DFT (r2SCAN) run on rhombohedral samarium aluminate, (11-20) surface finished: surface energy = 1.6 J/m²
r2SCAN+rVV10, against HSE06's band edges run on GaB4As5 (space group #82), point defect H_{i} finished: defect's donor level, below the conduction-band bottom = 1.17 eV, defect's acceptor level, above the valence-band top = 0.86 eV, defect's deepest level, from the nearer band edge = 0.86 eV, formation energy of interstitial H⁺ at the valence-band top = 1.84 eV